Q: What does r²SCAN-D4//ωB97X-D3(BJ) give for the electron-induced dipolar dissociation of gaseous ClF₃ into F⁻ and ClF₂⁺ (remark: not checked against measurements)?
A: The thermochemical threshold at 0 K is 9.74 eV.

Q: What does CCSD(T)//ωB97X-D3(BJ) give for the gas-phase dissociative ionization e⁻ + CrMe → Cr⁺ + CH3 + 2 e⁻ (remark: not checked against measurements)?
A: The thermochemical threshold at 0 K is 8.76 eV.